Relaxed structures from a DFT study of these cases:
- an O vacancy with added NH near the interface of SiO2 on Si0.5Ge0.5(001) strained to Si
- an O vacancy near the interface of SiO2 on Si0.5Ge0.5(001) strained to Si

They can include metastable forms and reference structures, such as a clean host or a free molecule. Learned potentials proposed many of the starting structures, and made any amorphous part.

A periodic cell (Ge44H7NO68Si89, charge -2), relaxed in r2SCAN:
209
Lattice="10.8886 0 0 0 10.8886 0 0.5626 0.159 30.5215" pbc="T T T"
O 2.853 8.15 0.123
O 8.371 2.658 0.242
Si 4.381 4.141 0.634
Si 1.68 7.077 0.585
Si 3.928 9.31 0.62
Si 1.309 1.238 0.706
Si 9.132 9.097 0.737
Si 7.272 1.536 0.761
Si 9.438 3.774 0.836
Si 7.491 7.345 0.753
Si 2.784 5.386 1.87
Ge 5.61 8.22 1.941
Ge 5.709 2.793 2.046
Si 8.303 5.49 1.988
Ge 0.128 8.224 1.962
Si 2.804 10.872 1.994
Si 8.267 10.812 2.111
Ge 0.092 2.625 2.176
Ge 4.193 6.757 3.308
Ge 4.207 1.38 3.36
Si 1.519 4.076 3.401
Ge 9.699 6.784 3.429
Si 1.481 9.55 3.426
Si 7.011 4.156 3.469
Si 6.868 9.546 3.484
Ge 9.606 1.255 3.558
Si 2.863 8.172 4.741
Si 2.877 2.757 4.793
Ge 5.548 5.428 4.834
Si 8.293 8.186 4.799
Si 8.307 2.758 4.852
Ge 0.157 5.391 4.859
Ge 0.136 10.804 4.931
Ge 5.522 10.893 4.876
Ge 1.536 1.379 6.233
Si 4.186 4.077 6.24
Ge 1.557 6.818 6.217
Ge 6.962 6.82 6.232
Si 4.142 9.504 6.223
Ge 6.953 1.394 6.254
Si 9.645 4.056 6.263
Si 9.603 9.478 6.277
Si 2.86 5.422 7.639
Si 8.286 5.399 7.631
Ge 5.561 8.208 7.644
Si 2.825 10.845 7.636
Si 8.283 10.864 7.649
Ge 0.144 2.74 7.676
Ge 5.574 2.77 7.67
Ge 11.025 8.164 7.657
Ge 4.163 1.353 9.022
Ge 9.64 6.752 9.043
Ge 9.627 1.339 9.082
Si 1.533 4.094 9.053
Si 6.97 4.094 9.082
Ge 4.188 6.8 9.073
Si 1.5 9.521 9.068
Si 6.942 9.546 9.056
Si 2.868 2.756 10.44
Si 8.291 8.163 10.399
Ge 5.541 10.887 10.447
Si 8.307 2.755 10.488
Ge 5.58 5.416 10.498
Ge 11.03 5.384 10.479
Si 2.838 8.193 10.477
Ge 11.018 10.838 10.505
Si 9.584 9.461 11.837
Ge 1.549 1.386 11.862
Ge 6.898 1.403 11.867
Si 4.181 4.07 11.888
Si 9.671 4.061 11.915
Ge 1.523 6.777 11.903
Ge 7 6.816 11.88
Si 4.167 9.561 11.862
Ge 5.572 8.232 13.222
Si 8.199 10.801 13.16
Ge 11.057 2.714 13.323
Si 2.87 5.382 13.323
Si 8.323 5.405 13.295
Ge 10.942 8.122 13.276
Si 2.871 10.912 13.3
Ge 5.572 2.815 13.355
Ge 9.508 1.274 14.516
Si 1.466 9.508 14.564
Ge 4.263 6.834 14.651
Si 6.906 9.553 14.679
Ge 4.203 1.401 14.788
Si 1.566 4.038 14.774
Si 7.072 4.081 14.752
Ge 9.61 6.741 14.811
Si 10.893 10.779 15.845
Si 2.812 8.216 15.944
Si 8.581 2.844 16.037
Ge 5.821 5.633 16.097
Si 8.257 8.253 16.096
Ge 11.147 5.435 16.18
Ge 5.668 10.952 16.183
Si 3.128 2.969 16.26
O 0.894 1.092 16.495
Si 7.407 1.311 17.326
Si 3.997 9.645 17.307
Si 4.216 4.662 17.434
Si 1.883 6.67 17.409
Si 9.427 9.799 17.378
O 2.557 2.363 17.728
Ge 6.899 7.172 17.739
Si 0.965 2.008 17.822
O 8.427 0.119 17.858
Si 10.706 3.984 18.013
N 3.102 5.732 17.977
H 3.067 10.585 17.994
O 1.054 7.42 18.626
O 6.885 2.041 18.706
H 9.443 3.753 18.717
O 5.066 3.971 18.662
O 9.89 9.064 18.783
Si 5.3 8.542 18.853
O 0.504 1.036 19.063
H 0.703 4.607 19.055
Si 6.373 3.412 19.378
O 9.579 6.48 19.448
Si 10.607 7.75 19.423
O 7.565 4.518 19.483
Si 8.001 6.081 19.633
O 5.93 9.822 19.721
O 4.747 7.538 20.049
Si 11.009 1.152 20.618
O 5.93 3.069 20.894
O 9.406 1.101 20.951
O 11.033 8.124 20.955
O 0.717 2.542 21.168
O 7.76 6.397 21.245
Si 5.667 10.382 21.21
O 4.685 0.771 21.318
O 0.767 10.736 21.347
O 3.314 2.967 21.494
Si 4.569 7.67 21.642
Si 4.771 2.335 21.722
O 7.083 10.854 21.818
O 1.615 4.934 21.9
Si 10.963 9.397 21.934
Si 1.828 3.314 22.032
O 3.046 7.271 22.036
Si 8.633 0.233 22.087
O 4.962 9.19 22.076
O 9.393 9.701 22.231
O 5.517 6.661 22.481
Si 7.027 6.133 22.659
Si 2.352 6.041 22.814
O 7.029 4.57 23.133
O 5.239 2.54 23.274
O 0.816 9.09 23.335
O 8.738 1.012 23.502
O 1.589 2.794 23.55
O 3.504 5.217 23.608
O 7.692 6.978 23.886
O 1.361 6.611 23.96
Si 6.241 3.518 24.087
H 2.063 3.218 24.271
Si 0.684 7.975 24.483
O 10.038 7.659 24.788
Si 8.117 1.225 24.963
O 7.237 2.583 24.958
Si 3.957 5.119 25.139
O 5.385 4.381 25.166
Si 8.575 7.2 25.214
O 7.223 10.812 25.402
O 2.794 4.207 25.823
O 4.062 6.581 25.814
O 1.363 8.508 25.838
O 9.357 1.435 25.987
O 8.673 5.797 26.042
O 7.987 8.376 26.178
O 5.467 8.836 26.188
H 2.788 10.553 26.303
Si 6.91 9.567 26.4
O 0.787 2.686 26.646
Si 4.581 7.666 26.897
Si 2.15 9.393 26.934
Si 10.184 2.223 27.119
Si 2.062 3.564 27.107
O 9.381 3.593 27.48
Si 8.975 5.169 27.502
O 3.3 8.408 27.56
O 3.137 2.612 27.845
O 5.3 4.159 27.918
O 6.931 10.186 27.906
O 5.462 6.839 27.991
O 1.643 4.773 28.084
O 1.116 9.928 28.063
O 5.398 1.455 28.246
O 10.199 6.021 28.175
O 10.377 1.167 28.341
O 7.626 5.316 28.377
Si 4.588 2.825 28.522
Si 6.036 5.448 28.6
Si 6.172 0.231 28.989
Si 0.592 5.527 29.049
Si 11.035 10.752 29.065
O 9.916 9.743 29.676
O 1.406 6.724 29.771
H 7.748 7.281 29.842
O 5.109 10.205 29.804
O 7.256 0.915 29.964
O 4.441 3.126 30.106
O 10.913 4.462 30.11
H 2.436 2.301 30.227
O 5.731 5.398 30.197
O 0.96 0.332 30.373

A periodic cell (Ge44H7NO68Si89, charge -1, net moment 1 μB), relaxed in r2SCAN:
209
Lattice="10.8886 0 0 0 10.8886 0 0.5626 0.159 30.5215" pbc="T T T"
O 2.86 8.155 0.129
O 8.378 2.664 0.248
Si 4.388 4.145 0.635
Si 1.686 7.082 0.585
Si 3.935 9.316 0.621
Si 1.314 1.241 0.705
Si 9.137 9.101 0.739
Si 7.28 1.541 0.762
Si 9.445 3.781 0.838
Si 7.497 7.349 0.753
Si 2.791 5.392 1.87
Ge 5.617 8.226 1.94
Ge 5.717 2.799 2.047
Si 8.308 5.495 1.989
Ge 0.134 8.229 1.961
Si 2.81 10.877 1.995
Si 8.275 10.818 2.112
Ge 0.102 2.632 2.175
Ge 4.2 6.762 3.305
Ge 4.214 1.385 3.357
Si 1.527 4.081 3.4
Ge 9.706 6.789 3.427
Si 1.487 9.554 3.424
Si 7.018 4.16 3.468
Si 6.875 9.551 3.483
Ge 9.615 1.262 3.556
Si 2.871 8.176 4.739
Si 2.885 2.762 4.79
Ge 5.554 5.433 4.83
Si 8.301 8.19 4.795
Si 8.316 2.764 4.85
Ge 0.163 5.396 4.854
Ge 0.143 10.808 4.927
Ge 5.527 10.897 4.871
Ge 1.544 1.382 6.228
Ge 6.959 1.397 6.246
Si 4.193 4.082 6.235
Ge 1.563 6.821 6.212
Ge 6.968 6.823 6.226
Si 4.149 9.509 6.219
Si 9.654 4.063 6.259
Si 9.61 9.483 6.272
Si 2.866 5.425 7.634
Si 8.293 5.405 7.624
Ge 0.145 8.169 7.648
Ge 5.568 8.211 7.637
Si 2.831 10.848 7.631
Si 8.288 10.868 7.639
Ge 0.153 2.744 7.668
Ge 5.582 2.773 7.66
Ge 4.172 1.358 9.012
Si 1.54 4.094 9.048
Ge 9.646 6.76 9.033
Si 6.946 9.552 9.046
Ge 9.634 1.343 9.069
Si 6.977 4.097 9.071
Ge 4.193 6.805 9.063
Si 1.507 9.524 9.062
Si 2.876 2.755 10.433
Si 8.296 8.171 10.385
Ge 5.543 10.888 10.439
Si 8.313 2.757 10.474
Ge 5.586 5.42 10.481
Ge 11.039 5.393 10.466
Si 2.846 8.196 10.47
Ge 11.021 10.841 10.492
Si 9.594 9.461 11.826
Ge 1.558 1.378 11.85
Ge 6.907 1.405 11.855
Si 4.188 4.079 11.871
Si 9.676 4.068 11.892
Ge 1.532 6.78 11.892
Ge 6.997 6.831 11.859
Si 4.171 9.565 11.857
Si 8.192 10.787 13.148
Ge 5.576 8.238 13.216
Ge 11.087 2.741 13.293
Ge 5.556 2.796 13.338
Si 2.885 5.391 13.308
Si 8.34 5.434 13.26
Ge 10.95 8.123 13.265
Si 2.87 10.904 13.299
Ge 9.583 1.237 14.456
Ge 4.26 6.848 14.648
Si 1.471 9.495 14.567
Si 7.005 4.176 14.691
Si 6.917 9.54 14.685
Ge 4.194 1.396 14.794
Si 1.594 4.043 14.755
Ge 9.614 6.749 14.796
Si 8.324 2.657 15.841
Si 10.909 10.76 15.859
Si 2.798 8.196 15.958
Ge 11.149 5.421 16.14
Ge 5.796 5.671 16.125
Si 8.261 8.238 16.107
Ge 5.634 10.912 16.178
Si 3.131 2.967 16.265
O 0.915 1.068 16.509
Si 3.977 9.623 17.339
Si 7.34 1.23 17.391
Si 4.216 4.645 17.447
Si 1.869 6.637 17.42
Si 9.434 9.78 17.384
O 2.544 2.384 17.738
Si 0.964 1.994 17.828
Ge 6.906 7.176 17.766
O 8.43 0.102 17.869
Si 10.63 3.941 17.922
N 3.064 5.675 17.995
H 3.055 10.582 18.01
H 9.228 3.619 18.237
O 1.04 7.385 18.629
O 6.899 2.036 18.736
O 5.096 3.968 18.658
O 9.908 9.061 18.785
Si 5.306 8.545 18.881
O 0.49 1.05 19.073
H 11.233 4.554 19.136
Si 6.387 3.416 19.407
Si 10.608 7.745 19.443
O 7.599 4.502 19.492
O 9.57 6.486 19.463
Si 8.001 6.075 19.663
O 5.928 9.836 19.727
O 4.754 7.537 20.064
Si 11.017 1.158 20.64
O 5.932 3.08 20.913
O 9.415 1.109 20.967
O 11.045 8.129 20.962
O 0.734 2.55 21.169
Si 5.673 10.389 21.227
O 4.696 0.781 21.326
O 7.749 6.392 21.261
O 0.78 10.737 21.348
O 3.322 2.975 21.511
Si 4.776 2.341 21.748
Si 4.569 7.672 21.663
O 7.095 10.853 21.819
O 1.618 4.94 21.907
Si 10.977 9.402 21.949
O 3.045 7.274 22.042
Si 8.643 0.237 22.105
Si 1.836 3.321 22.052
O 4.965 9.195 22.081
O 9.407 9.706 22.236
O 5.516 6.664 22.498
Si 7.025 6.133 22.686
Si 2.353 6.045 22.829
O 7.029 4.57 23.148
O 5.249 2.538 23.294
O 0.832 9.094 23.344
O 8.741 1.017 23.516
O 1.584 2.795 23.561
O 3.507 5.221 23.616
O 7.695 6.984 23.898
O 1.361 6.615 23.97
Si 6.246 3.519 24.111
H 2.043 3.218 24.294
Si 0.688 7.982 24.497
O 10.038 7.675 24.784
Si 8.122 1.225 24.982
O 7.245 2.585 24.977
O 5.386 4.385 25.18
Si 3.956 5.123 25.152
Si 8.582 7.206 25.226
O 7.229 10.811 25.408
O 2.792 4.208 25.826
O 4.062 6.585 25.822
O 1.363 8.512 25.852
O 9.365 1.433 26
O 8.687 5.799 26.044
O 7.993 8.377 26.191
O 5.472 8.837 26.191
H 2.79 10.559 26.303
Si 6.914 9.568 26.409
O 0.791 2.688 26.655
Si 4.584 7.671 26.905
Si 2.155 9.401 26.943
Si 10.189 2.227 27.132
Si 2.066 3.566 27.115
O 9.385 3.597 27.488
Si 8.982 5.172 27.507
O 3.305 8.417 27.568
O 3.144 2.615 27.85
O 5.304 4.166 27.925
O 6.935 10.189 27.913
O 5.464 6.845 28
O 1.651 4.777 28.092
O 1.125 9.94 28.074
O 10.205 6.025 28.18
O 5.407 1.463 28.252
O 10.382 1.175 28.358
O 7.631 5.325 28.378
Si 4.593 2.83 28.527
Si 6.042 5.455 28.604
Si 6.178 0.237 28.993
Si 0.6 5.534 29.052
Si 11.039 10.757 29.074
O 9.919 9.745 29.68
O 1.412 6.732 29.774
H 7.755 7.284 29.843
O 5.113 10.214 29.81
O 7.263 0.918 29.971
O 4.444 3.131 30.112
O 10.921 4.471 30.118
H 2.439 2.296 30.219
O 5.741 5.403 30.203
O 0.956 0.33 30.392

A periodic cell (Ge44H7NO68Si89), relaxed in r2SCAN:
209
Lattice="10.8886 0 0 0 10.8886 0 0.5626 0.159 30.5215" pbc="T T T"
O 2.874 8.142 0.139
O 8.389 2.651 0.251
Si 4.395 4.143 0.625
Si 1.701 7.07 0.597
Si 3.942 9.305 0.631
Si 1.325 1.22 0.708
Si 9.144 9.092 0.742
Si 7.287 1.531 0.762
Si 9.458 3.766 0.839
Si 7.507 7.335 0.761
Si 2.805 5.38 1.879
Ge 5.628 8.212 1.947
Ge 5.72 2.789 2.041
Si 8.32 5.478 1.994
Ge 0.143 8.217 1.965
Si 2.813 10.855 2.009
Si 8.281 10.806 2.117
Ge 0.114 2.614 2.177
Ge 4.215 6.746 3.314
Ge 4.224 1.369 3.357
Si 1.54 4.062 3.402
Ge 9.72 6.773 3.43
Si 1.494 9.532 3.439
Si 7.026 4.142 3.472
Si 6.886 9.535 3.488
Ge 9.626 1.246 3.561
Si 2.895 2.74 4.793
Ge 5.565 5.413 4.84
Si 2.882 8.153 4.751
Si 8.313 8.172 4.798
Si 8.326 2.744 4.858
Ge 0.176 5.375 4.856
Ge 0.149 10.789 4.936
Ge 5.536 10.879 4.873
Ge 1.554 1.361 6.234
Si 4.204 4.054 6.241
Ge 1.578 6.789 6.223
Ge 6.985 6.804 6.231
Si 4.163 9.488 6.226
Ge 6.969 1.373 6.253
Si 9.669 4.046 6.265
Si 9.617 9.461 6.279
Si 2.876 5.384 7.647
Si 8.309 5.387 7.632
Ge 0.155 8.143 7.648
Ge 5.585 8.19 7.644
Si 2.845 10.829 7.635
Si 8.292 10.841 7.65
Ge 0.163 2.721 7.676
Ge 5.594 2.748 7.67
Ge 4.186 1.33 9.025
Ge 9.663 6.742 9.047
Ge 9.634 1.325 9.073
Si 1.553 4.053 9.073
Si 6.995 4.073 9.072
Ge 4.219 6.761 9.056
Si 1.519 9.498 9.054
Si 6.956 9.527 9.067
Si 8.31 8.145 10.408
Si 2.862 8.15 10.437
Si 2.894 2.711 10.464
Si 8.313 2.734 10.487
Ge 5.615 5.388 10.495
Ge 11.046 5.361 10.478
Ge 11.025 10.816 10.478
Ge 5.556 10.87 10.464
Si 4.183 9.493 11.831
Si 9.605 9.459 11.831
Ge 1.562 1.314 11.865
Ge 6.903 1.403 11.891
Si 4.229 4.036 11.889
Si 9.675 4.043 11.906
Ge 1.561 6.752 11.877
Ge 7.03 6.787 11.889
Ge 10.967 8.091 13.23
Ge 5.603 8.21 13.22
Si 8.217 10.796 13.163
Ge 11.089 2.705 13.283
Si 2.929 5.375 13.292
Si 8.353 5.389 13.322
Si 2.841 10.76 13.275
Ge 5.538 2.761 13.424
Ge 9.591 1.239 14.497
Si 1.452 9.386 14.621
Ge 4.126 1.226 14.741
Si 1.609 4.04 14.695
Ge 4.299 6.812 14.663
Si 6.934 9.533 14.673
Si 7.004 4.163 14.786
Ge 9.681 6.756 14.797
Si 10.934 10.748 15.873
Si 8.378 2.667 15.962
Si 2.843 8.107 16.017
Si 8.354 8.307 16.069
Si 2.954 2.725 16.171
Ge 0.304 5.382 16.151
Ge 5.915 5.822 16.194
Ge 5.63 10.874 16.175
O 1.056 0.982 16.524
O 4.358 3.407 16.628
Si 10.049 3.64 17.271
Si 7.273 1.233 17.432
Si 3.999 9.591 17.372
Si 9.448 9.843 17.406
Si 1.951 6.507 17.493
Si 0.766 2.039 17.734
O 2.277 2.65 17.709
Si 4.634 4.64 17.686
Ge 7.05 7.317 17.78
O 8.38 0.106 17.955
H 3.061 10.547 18.029
N 3.197 5.495 18.203
H 9.575 4.023 18.613
O 6.689 2.164 18.66
O 1.155 7.207 18.745
O 10.031 9 18.698
Si 5.403 8.606 18.899
O 11.207 1.2 19.046
H 2.895 5.228 19.139
Si 6.183 3.63 19.217
O 7.503 4.588 19.446
Si 10.681 7.707 19.448
O 9.638 6.454 19.5
Si 8.038 6.122 19.663
O 5.99 9.913 19.728
O 4.876 7.562 20.068
Si 10.872 1.285 20.623
O 5.515 3.38 20.669
O 11.101 8.2 20.934
O 9.28 1.2 20.965
O 0.554 2.7 21.136
O 4.673 0.9 21.155
O 7.759 6.447 21.246
Si 5.635 10.497 21.199
O 0.673 10.862 21.296
Si 4.638 2.441 21.642
O 3.11 2.916 21.602
Si 4.605 7.752 21.659
O 1.597 5.048 21.824
Si 10.922 9.491 21.888
O 7.007 10.96 21.893
O 3.079 7.309 21.961
O 4.881 9.312 22.023
Si 8.578 0.27 22.106
Si 1.651 3.423 22.069
O 9.324 9.72 22.084
O 5.563 6.807 22.549
Si 7.054 6.199 22.687
Si 2.345 6.127 22.781
O 5.273 2.594 23.123
O 7.01 4.624 23.093
O 0.745 9.223 23.303
O 8.79 0.949 23.55
O 1.273 3.012 23.579
O 3.464 5.266 23.576
O 1.36 6.748 23.89
O 7.787 7.002 23.886
Si 6.231 3.539 24.024
H 1.782 3.357 24.321
Si 0.697 8.105 24.463
O 7.221 2.58 24.865
O 10.08 7.757 24.855
Si 8.105 1.226 24.979
O 5.337 4.354 25.103
Si 3.923 5.124 25.113
Si 8.624 7.24 25.247
O 7.194 10.829 25.416
O 2.749 4.216 25.783
O 4.063 6.572 25.805
O 1.458 8.662 25.753
O 9.316 1.47 26.021
O 8.731 5.828 26.051
O 7.981 8.395 26.191
O 5.457 8.833 26.18
Si 6.892 9.575 26.411
H 2.885 10.637 26.434
O 0.784 2.68 26.648
Si 4.574 7.661 26.895
Si 2.195 9.452 26.954
Si 10.18 2.238 27.141
Si 2.058 3.569 27.096
O 9.401 3.62 27.504
Si 8.999 5.195 27.519
O 3.292 8.397 27.561
O 3.154 2.631 27.817
O 5.323 4.165 27.904
O 6.915 10.182 27.918
O 5.457 6.842 27.988
O 1.646 4.778 28.074
O 1.11 9.93 28.059
O 10.213 6.044 28.211
O 5.404 1.462 28.253
O 10.377 1.173 28.356
O 7.636 5.346 28.367
Si 4.598 2.837 28.51
Si 6.046 5.457 28.594
Si 6.171 0.238 29
Si 0.612 5.528 29.061
Si 11.036 10.753 29.07
O 9.921 9.741 29.685
O 1.436 6.713 29.786
O 5.109 10.218 29.825
H 7.761 7.268 29.853
O 7.265 0.913 29.971
O 4.439 3.143 30.094
O 10.939 4.455 30.121
H 2.472 2.273 30.233
O 5.747 5.401 30.194
O 0.966 0.322 30.381

A periodic cell (Ge44H7NO68Si89), relaxed in r2SCAN:
209
Lattice="10.8886 0 0 0 10.8886 0 0.5626 0.159 30.5215" pbc="T T T"
O 2.87 8.157 0.138
O 8.384 2.666 0.255
Si 4.402 4.145 0.634
Si 1.698 7.082 0.59
Si 3.941 9.318 0.628
Si 1.322 1.238 0.709
Si 9.143 9.101 0.747
Si 7.288 1.54 0.766
Si 9.452 3.781 0.843
Si 7.505 7.347 0.76
Si 2.805 5.393 1.871
Ge 5.626 8.227 1.944
Si 8.317 5.494 1.997
Ge 0.143 8.229 1.965
Si 2.816 10.876 2.004
Ge 5.725 2.797 2.05
Si 8.284 10.818 2.119
Ge 0.111 2.631 2.178
Ge 4.211 6.762 3.308
Ge 4.223 1.386 3.361
Si 1.539 4.081 3.398
Ge 9.718 6.789 3.43
Si 1.495 9.551 3.43
Si 7.026 4.158 3.474
Si 6.884 9.551 3.486
Ge 9.626 1.262 3.561
Si 2.881 8.174 4.743
Si 2.894 2.763 4.791
Ge 5.562 5.432 4.833
Si 8.312 8.19 4.796
Si 8.327 2.763 4.856
Ge 0.177 5.395 4.854
Ge 0.151 10.806 4.931
Ge 5.537 10.896 4.873
Ge 1.555 1.38 6.226
Ge 6.969 1.394 6.249
Si 4.202 4.082 6.239
Ge 1.574 6.817 6.216
Ge 6.98 6.822 6.225
Si 4.16 9.508 6.22
Si 9.67 4.065 6.26
Si 9.618 9.483 6.275
Si 2.877 5.423 7.642
Si 8.307 5.406 7.622
Ge 0.155 8.168 7.646
Ge 5.583 8.212 7.634
Si 2.845 10.851 7.63
Si 8.296 10.865 7.645
Ge 0.167 2.741 7.667
Ge 5.591 2.771 7.661
Ge 4.187 1.354 9.019
Ge 9.655 6.764 9.035
Ge 9.641 1.347 9.066
Si 1.556 4.082 9.052
Si 6.991 4.095 9.063
Ge 4.211 6.809 9.062
Si 1.516 9.528 9.051
Si 6.955 9.548 9.053
Si 2.895 2.747 10.445
Si 8.304 8.17 10.395
Si 8.314 2.753 10.474
Ge 5.61 5.42 10.475
Ge 11.043 5.38 10.454
Si 2.861 8.209 10.455
Ge 11.03 10.844 10.481
Ge 5.559 10.888 10.451
Ge 1.547 6.778 11.847
Si 9.6 9.48 11.819
Ge 1.568 1.364 11.854
Ge 6.922 1.4 11.876
Si 4.23 4.07 11.869
Si 9.675 4.064 11.884
Ge 7.011 6.819 11.872
Si 4.177 9.57 11.863
Ge 10.964 8.116 13.207
Ge 5.588 8.241 13.213
Si 8.223 10.801 13.179
Ge 11.077 2.728 13.274
Si 2.918 5.411 13.256
Si 8.355 5.419 13.279
Si 2.873 10.898 13.32
Ge 5.573 2.793 13.373
Ge 9.611 1.241 14.508
Si 1.467 9.448 14.541
Ge 4.273 6.839 14.638
Si 1.601 4.081 14.662
Si 7.041 4.147 14.731
Si 6.917 9.54 14.683
Ge 4.179 1.403 14.827
Ge 9.649 6.778 14.761
Si 10.941 10.706 15.86
Si 8.387 2.662 15.967
Si 2.796 8.168 15.958
Ge 11.138 5.392 16.098
Ge 5.833 5.687 16.119
Si 8.267 8.226 16.087
Si 3.035 3.005 16.227
Ge 5.615 10.889 16.189
O 1.088 0.87 16.569
Si 10.101 3.602 17.247
Si 7.326 1.168 17.421
Si 4.27 4.586 17.386
Si 1.818 6.608 17.409
Si 3.975 9.591 17.361
Si 9.44 9.745 17.372
Si 0.822 1.986 17.713
O 2.321 2.624 17.71
Ge 6.948 7.166 17.782
O 8.42 10.929 17.898
N 3.1 5.663 18.065
H 3.064 10.54 18.061
O 5.074 3.933 18.649
H 9.679 3.991 18.605
O 1.097 7.286 18.709
O 9.958 8.984 18.734
O 6.865 1.985 18.757
Si 5.341 8.542 18.89
O 11.238 1.188 19.041
H 3.263 5.868 19.048
Si 6.381 3.383 19.408
O 7.596 4.465 19.444
O 9.614 6.422 19.485
Si 10.628 7.698 19.465
Si 8.034 6.026 19.665
O 5.94 9.838 19.732
O 4.761 7.521 20.059
Si 10.958 1.238 20.628
O 5.907 3.1 20.913
O 9.369 1.192 20.998
O 11.051 8.148 20.961
O 0.718 2.612 21.15
Si 5.665 10.413 21.227
O 4.673 0.795 21.298
O 7.756 6.335 21.251
O 0.735 10.785 21.266
O 3.306 2.997 21.508
Si 4.588 7.68 21.671
Si 4.754 2.349 21.753
O 7.07 10.901 21.828
O 1.627 4.981 21.887
Si 10.96 9.453 21.913
O 3.058 7.283 22.017
Si 8.62 0.275 22.119
Si 1.822 3.359 22.052
O 4.965 9.207 22.069
O 9.383 9.738 22.174
O 5.539 6.676 22.495
Si 7.039 6.115 22.694
Si 2.346 6.08 22.834
O 7.016 4.556 23.155
O 5.232 2.533 23.293
O 0.817 9.169 23.309
O 8.739 1.005 23.548
O 1.553 2.837 23.554
O 3.488 5.252 23.626
O 1.345 6.685 23.939
O 7.732 6.972 23.881
Si 6.228 3.51 24.123
H 2.006 3.241 24.302
Si 0.685 8.06 24.474
O 10.038 7.755 24.779
Si 8.108 1.22 25.011
O 7.222 2.575 24.986
O 5.362 4.384 25.177
Si 3.936 5.128 25.164
Si 8.602 7.222 25.222
O 7.213 10.805 25.422
O 2.769 4.205 25.818
O 4.046 6.585 25.839
O 1.391 8.595 25.806
O 9.346 1.437 26.028
O 8.742 5.815 26.029
O 7.971 8.367 26.188
O 5.453 8.838 26.205
Si 6.899 9.561 26.422
H 2.83 10.604 26.361
O 0.788 2.679 26.665
Si 4.565 7.674 26.923
Si 2.163 9.437 26.95
Si 2.062 3.561 27.121
Si 10.183 2.234 27.151
O 9.39 3.613 27.495
Si 8.997 5.191 27.503
O 3.282 8.418 27.576
O 3.153 2.619 27.846
O 5.313 4.17 27.924
O 6.933 10.18 27.925
O 5.443 6.85 28.018
O 1.652 4.774 28.095
O 1.108 9.952 28.066
O 10.214 6.038 28.193
O 5.417 1.466 28.254
O 7.632 5.357 28.347
O 10.373 1.189 28.382
Si 4.602 2.834 28.526
Si 6.046 5.462 28.602
Si 6.181 0.239 29
Si 0.607 5.536 29.06
Si 11.035 10.764 29.083
O 9.92 9.748 29.69
O 1.426 6.73 29.781
O 5.113 10.222 29.82
H 7.766 7.278 29.851
O 7.269 0.916 29.978
O 4.451 3.134 30.112
O 10.928 4.474 30.125
H 2.452 2.294 30.226
O 5.766 5.396 30.206
O 0.965 0.327 30.397
